Computed values

Calculations on Co7PtPd6 (P4/mmm) (at 4 GPa) with EAM (force field) yield an atomic volume of 12.9 Å3/atom.

With PET-OMat-S+D3(BJ) (machine-learned potential), we obtain for HfPtS4 (P3m1, trigonal) (on the lattice of HfSnS4) a c44 of 5.13 GPa and an isotropic Poisson ratio (VRH) of 0.194.

With mBJ, we obtain for BaCaHf2O6 (P4/mmm, tetragonal) an average electron effective mass of 0.60 mₑ.

Calculations on GaAl2AsSb2 (Imm2, orthorhombic) (at 1.5 GPa) with PET-OMat-S (machine-learned potential) (remark: without LO-TO splitting) yield a highest-frequency Γ mode without LO–TO splitting of 348 cm^-1.